We ran DFT-PBE on Pb<sub>2</sub>TiSnO<sub>6</sub> in Pmm2 (+1% strain applied along the [100] axis) and found that its average electron effective mass is 0.60 m₀.